## Ge1 Hf1 O4 in #125
DFT (PBEsol) results
bulk elastic modulus: 246 GPa
lab value: Ge1 Hf1 O4 (I41/a): bulk modulus = 242 GPa

## CsRbO in R3m
DFT (r2SCAN) results
remark: doubtful: it relaxed to a cell whose proportions differ from the given one's by over 8%
bulk elastic modulus: 9 GPa

## O4 Sr1 W1 in #13
PET-OMat-S+D3(BJ) (machine-learned potential) results
bulk elastic modulus: 81 GPa
lab value: O4 Sr1 W1 (I41/a): bulk modulus = 64 GPa

## Al2 O3 S3 Si2 in #1
hybrid DFT (HSE06) results
bulk elastic modulus: 106 GPa

## trirutile NiSb2O6
DFT (PBEsol) results
bulk elastic modulus: 190 GPa

## Ag2 Be1 S4 Sn1 in #82
PET-OMat-S (machine-learned potential) results
bulk elastic modulus: 60 GPa

## Lu1 Si4 Y3 in #8
PET-OMat-S (machine-learned potential) results
bulk elastic modulus: 88 GPa

## Cl3 I1 Pd1 Rb2 in #38
DFT (PBEsol) results
bulk elastic modulus: 12 GPa

## Ag3 Cl4 Li1 in #121
PET-OMAD-S (machine-learned potential) results
bulk elastic modulus: 33 GPa

## As1 Ba1 Pt2 Sb1 in #11
PET-OMAD-S (machine-learned potential) results
bulk elastic modulus: 95 GPa

## ScGeSe in P4/nmm
DFT-LDA results
bulk elastic modulus: 92 GPa

## CrPS3Te in C2/m
rVV10 results
bulk elastic modulus: 29 GPa

## Hf4AlP in P4/mcc
DFT (PBEsol) results
bulk elastic modulus: 137 GPa

## In4 Sn1 Te5 in #139
PET-OMAD-S (machine-learned potential) results
bulk elastic modulus: 44 GPa

## Cd3 Hg2 S2 Te3 in #8
Stillinger-Weber (force field) results
bulk elastic modulus: 50 GPa

## Au1 Cu2 Rh1 in #123
DFT (PBEsol) results
bulk elastic modulus: 190 GPa

## CsRu2AsP in Cmcm
DFT (r2SCAN) results
bulk elastic modulus: 51 GPa

## Co2 Ge1 Si1 V1 in #63
PET-OMat-S (machine-learned potential) results
bulk elastic modulus: 168 GPa

## As1 Ca3 P2 S3 Y3 in #8
DFT (PBEsol) results
bulk elastic modulus: 69 GPa

## In2CS in P-4m2
PET-OMAD-S+D3(BJ) (machine-learned potential) results
bulk elastic modulus: 86 GPa

## Ga1 Hf1 Ta1 in #46
DFT (PBEsol) results
bulk elastic modulus: 165 GPa

## In4 Nb1 Rh5 in #123
DFT (PBEsol) results
bulk elastic modulus: 184 GPa

## Co3 Ir6 Sc1 Zr2 in #12
DFT (PBEsol) results
bulk elastic modulus: 254 GPa

## Ag1 Rb1 S3 in #15
DFT (PBEsol) results
bulk elastic modulus: 17 GPa

## Cu1 H1 Li1 P1 S4 in #1
SG4 results
bulk elastic modulus: 30 GPa

## Ge1 Mg2 O4 in #55
MACE-MPA-0+D3(BJ) (machine-learned potential) results
bulk elastic modulus: 124 GPa
lab value: Ge1 Mg2 O4 (phase not stated): bulk modulus = 179 GPa

## Ag2 I6 Te1 in #148
PBEsol+D3 results
bulk elastic modulus: 25 GPa

## Al2 As3 Ga3 P2 in #5
GFN1-xTB (tight binding) results
bulk elastic modulus: 64 GPa

## MgZr4Zn in P4/mmm
DFT (r2SCAN) results
remark: doubtful: it relaxed to a cell whose proportions differ from the given one's by over 8%
bulk elastic modulus: 80 GPa

## SrIrZnSn in R3m
DFT (PBEsol) results
bulk elastic modulus: 68 GPa

## Ga5N2P2As in Imm2
DFT (PBEsol) results
bulk elastic modulus: 108 GPa

## Co1 Cr1 Nb2 in #123
DFT (r2SCAN) results
remark: doubtful: a missing or small moment may come from starting with too little spin, or none
bulk elastic modulus: 218 GPa